DFT results

r²SCAN+rVV10 predicts that InNb₃O₉ [P2₁, No. 4] has an energy of formation of -2.70 eV per atom.